Calculated properties

* non-crystalline In–Ga–Zn oxide with [In]:[Ga]:[Zn] = 2:1:2, O atom (of a hydroxyl; neighbours Zn at 2.03 Å (which has 5 O), In at 2.10 Å (5 O), Zn at 2.32 Å (6 O); H at 0.990 Å; 0.99 Å from the defect) at an O vacancy holding two H (charge +2; as one H on metal and a hydroxyl; the missing O was bonded to 3 In and 1 Ga; nearest metals Ga at 1.8 Å, In at 2.3 Å, In at 2.5 Å, In at 2.5 Å and Ga at 3.6 Å): HSE06 on r2SCAN geometries (remark: such values missed their lab check; a learned potential made the glass; the sign means little, as η is near 1) ¹⁷O quadrupole coupling constant (C_Q) 5.09 MHz, quadrupolar asymmetry 0.96
* non-crystalline In–Ga–Zn oxide with [In]:[Ga]:[Zn] = 2:2:1, O atom (bonded to 1 In and 2 Ga at 1.84 to 2.17 Å), pristine, quenched model 7: r2SCAN with semicore states (remark: such values missed their lab check; a learned potential made the glass) ¹⁷O quadrupole coupling constant (C_Q) 5.35 MHz